Simulation summary

the head-to-tail 90° domain wall on (011) in polar orthorhombic (Pca21) ZrO2, a twin that exchanges b and c, by the operation (a,c,-b) by r2SCAN+rVV10 (remark: not checked against measurements) -> wall energy 542 mJ/m², barrier for the whole wall to move one step (with oxygen staying in its cation tetrahedron) 99.5 mJ/m², change in polarization across the wall (with oxygen staying in its cation tetrahedron) 76.1 μC/cm², expansion across the wall 7 pm
180° polarization domain wall on the (010) plane of orthorhombic Hf₀.₅Zr₀.₅O₂ (space group No. 29, Pca2_1), with the tetragonal pattern reversed and the polar layers in register, which is locally Pbca, cations ordered in planes that alternate along b by HSE06 on r2SCAN+rVV10 geometries (remark: not checked against measurements) -> wall energy -10.1 mJ/m², barrier for the whole wall to move one step (with oxygen staying in its cation tetrahedron) 561.2 mJ/m²